Computed values

compound & symmetry & theory & result \\
\hline
LaOSe & Cmce & r2SCAN for the defects, against the other code's G0W0 band edges & p-type doping limit above the G0W0 VBM -0.33 eV \\
stannite Cu2HgSiTe4 & - & r2SCAN for the defects, against the other code's G0W0 band edges & p-type doping limit above the G0W0 VBM -0.06 eV; n-type Fermi-level limit below the G₀W₀ conduction band edge 0.00 eV \\
magnesium polonide & R-3m & r2SCAN+rVV10 for the defects, against the other code's G0W0 band edges & p-type doping limit above the G0W0 VBM 0.25 eV; n-type Fermi-level limit below the G₀W₀ conduction band edge -0.51 eV \\